Ruddlesden-Popper SrSm2Al2O7 by r2SCAN meta-GGA → formation energy from the elements -3.53 eV per atom
LuBiO3 (space group R3c, rhombohedral), at 300 K by r2SCAN meta-GGA → cubic anharmonic force as a percentage of the harmonic force at classical thermal displacements 16, % of heat-carrying phonon scattering from 4ph processes 14, percentage of lattice thermal conductivity from wave-like tunnelling 11